1. Sn2Si3C4Ge (space group P3m1), neutral C vacancy (next to 3 Si and 1 Sn), 40-atom cell, from the pure elements: LDA (remark: doubtful: it includes the strain energy of another functional's geometry) formation energy 1.12 eV
2. tetragonal SnGeSi$_{14}$ (space group P-42m), neutral Cu$_{i}$ center, supercell size: 32 atoms, reference: pure elements: GGA-PBEsol formation energy 1.21 eV
3. tetragonal NbP (space group I4$_1$md), neutral v$_{Nb}$ center, P-rich chemical potentials, 36 atoms per supercell, biaxial ε$_∥$ = +1% in (001): AM05 (remark: doubtful: it includes the strain energy of another functional's geometry) formation energy 2.68 eV
4. trigonal CdHg$_2$SeTe$_2$ (space group P3m1), neutral Hg$_{i}$ center, supercell size: 24 atoms, reference: pure elements: PET-OMat-S (machine-learned potential) formation energy 1.14 eV